First-principles data

Within r²SCAN+rVV10, adsorbed Nb cluster of size n = 5 on Ag(111) (most stable flat-lying geometry) is found to have a shortest Nb-Nb distance within the cluster of 2.27 Å, a shortest distance to a surface Ag atom of 2.74 Å, a net Bader charge on the cluster of 1.57 e, a net Hirshfeld spin moment on the cluster of 0.0 μB and an adhesion energy against the free cluster frozen in this shape (positive if bound) of 8.90 eV.

Within r²SCAN on r²SCAN+rVV10 geometries, a C atom (bonded to 2 H, N and C; C-N 1.48 Å, C-C 1.52 Å; one of 3 alike) of intact adsorbed Hf(NEtMe)4 on bare TiN(100) (coverage 0.56 per nm²) (remark: the hole is probably overscreened in this small cell) is found to have a Bader charge of C (with the core hole, counting its charge) of -0.77 e and an adsorbate's gain of Bader electrons with the core hole (which overstates the charge transfer) of 0.53.

The Al_Si-V_N associate in beta-silicon nitride (on N bonded to 3 Si at 1.73 Å on average, magnetization 0 μB per cell at charge +2 and 1 μB per cell at charge +1) was studied in r2SCAN (remark: a lower electronic state was found; one charge is never the lowest (negative U); such energies were too low in their lab check), where its vertical emission energy if radiative (electron capture at charge +2) equals 2.13 eV and its vertical photoionization energy (hole release from charge +2) equals 2.85 eV.

Within r2SCAN, a Zn atom (bonded to 4 O; 2.76 Å from the defect) at an O vacancy holding one H (charge +1; as H on metal; the missing O was bonded to 1 In and 3 Zn; nearest metals Zn at 1.9 Å, Zn at 1.9 Å, In at 2.4 Å, Zn at 2.8 Å and In at 3.0 Å) in amorphous In-Zn-O with In:Zn = 1:2 (remark: such values missed their lab check; a learned potential made the glass; includes a lasting rearrangement of the glass) is found to have a quadrupole coupling C_Q of ⁶⁷Zn of 19.3 MHz and a field-gradient asymmetry η of 0.26.

the antipolar Pbca phase of ZrO2 with Na substituted on 6.25% of the cation sites and 4.69% of the O sites vacant for charge compensation (σ = 0, single SQS configuration, Zr30Na2O61) was studied in r²SCAN+rVV10, where its volume per cation site equals 33.90 Å³.

Within HSE06 on r²SCAN geometries, an In atom (bonded to 5 O; 3.96 Å from the defect) at interstitial H (charge -1; as H on metal; nearest metals Zn at 1.7 Å, In at 1.8 Å, Zn at 2.7 Å, Zn at 2.8 Å and Zn at 3.0 Å) in amorphous In-Ga-Zn oxide (In:Ga:Zn = 2:1:3) (remark: such values missed their lab check, which had only other elements; a learned potential made the glass; usually not the lowest form at this charge; includes a lasting rearrangement of the glass) is found to have a quadrupole coupling C_Q of ¹¹⁵In of 55 MHz.

Within HSE06, the point defect Fe_i in Al3InP4 (P-43m, No. 215) (alloy with an ordered atomic arrangement) is found to have a distance from the Fe atom to its nearest neighbour, P (charge +2) of 2.34 Å, a distance from the Fe atom to its nearest neighbour, P (charge +1) of 2.30 Å and a distance from the Fe atom to its nearest neighbour, P (charge 0) of 2.31 Å.

the gas-phase dissociation MnCp(CO)(CNMe)⁺ → MnCp(CO)⁺ + CNMe (CNMe: methyl isocyanide) was studied in ωB97M-V//ωB97X-D3(BJ) (remark: not checked against measurements; a ground state's spin is unsure), where its dissociation energy at 0 K equals 1.57 eV.

Within ωB97X-D3(BJ), the transition state of the gas-phase oxidative addition Ru(cod)(CO)2 + CH3CH2I → Ru(C2H5)(cod)I(CO)2 (singlet path; cod: 1,5-cyclooctadiene) is found to have a magnitude of the imaginary frequency of 513 cm-1 and a total Hirshfeld charge on the first reactant's atoms of 0.01 e.

Within r2SCAN, an In atom (bonded to 6 O; 2.79 Å from the defect) at interstitial H (charge +1; as a hydroxyl; nearest metals Ga at 2.5 Å, In at 2.6 Å, Ga at 2.6 Å, Ga at 2.7 Å and In at 2.8 Å) in amorphous In-Ga-O with In:Ga = 1:5 (remark: not checked against measurements; a learned potential made the glass; without the cell's charged background, about 0.2 eV higher per unit of positive charge; with the core hole its sign may differ) is found to have an initial-state In 1s binding-energy shift (relative to its element's mean in the defect-free film) of 0.20 eV and an initial-state In 1s binding-energy shift (relative to the same atom without the defect) of 0.02 eV.

Within rev-vdW-DF2, solid Er(C11H20N2)(C11H19N2)3 (C11H20N2 has SMILES CC(C)(C)c1cc(C(C)(C)C)[nH]n1, C11H19N2 has SMILES CC(C)(C)c1cc(C(C)(C)C)[n-]n1) (molecular crystal, space group P21/c, Z = 4 in the primitive cell) is found to have a mean Er-N bond length of 2.317 Å, a shortest intermolecular H-H contact of 2.19 Å, a shortest intermolecular C-H contact of 2.78 Å and a shortest intermolecular C-C contact of 3.38 Å.

Pd in place of one Al atom 2.3 Å below the Al-terminated θ-CuAl2(001) surface was studied in RPBE on rescaled rev-vdW-DF2 geometries (remark: the same calculation in rev-vdW-DF2 missed its lab check on pure metals), where its substitution energy (Pd taken from solid Pd, Al returned to solid Al) equals -0.82 eV and its segregation energy (from the like site 4.7 Å deep, negative if this site is favored) equals -0.01 eV.

Within HSE06 on r²SCAN geometries, a single extra Mg atom in B- and P-containing silicate glass (BPSG) with 3 B and 2 P per 14 Si (defect charge 0, energetically preferred site of each cell, arithmetic mean over cells) (remark: not checked against measurements; the glass is a bond-switching model) is found to have a solution energy (against a free Mg atom) of -2.99 eV.

Within optB88-vdW//rev-vdW-DF2, the reaction ScCp3* → ScCp2* + (Cp)* on Sc/Si-terminated ScSi(010) (axes c < a < b) (remark: this method puts whole depositions too far uphill; an adsorbate's ring lies on the surface, and has nearly left its metal) is found to have a reaction energy (each species adsorbed separately) of -1.05 eV.

(Ca, Hf) co-substituted perovskite SrTiO3 (4 Ca on Sr sites and 4 Hf on Ti sites per 8 formula units) (one special quasirandom structure, stress-free, space group P1, pseudo-cubic axes ordered a ≤ b ≤ c) was studied in r²SCAN+rVV10 (remark: not checked against measurements; the perovskite cell's tilts and polarity may come from its cation order; omits the quantum motion that keeps real SrTiO3 non-polar; includes local shifts around the defects), where its mean polar displacement of Ti along a equals 0.020 Å, its mean polar displacement of Ti along b equals 0.083 Å and its mean polar displacement of Ti along c equals 0.038 Å.

tin-doped GaSb (F-43m) with a dopant concentration of 5.5×10²⁰ atoms/cm³ (3.12% of the gallium replaced) (periodic impurity array (q = 0), undoped r2SCAN+rVV10 latt. params., w/o SOC) was studied in LAK on r²SCAN geometries (remark: not checked against measurements; the sampled k-points may miss some valleys), where its Fermi level above the conduction band edge equals 0.436 eV.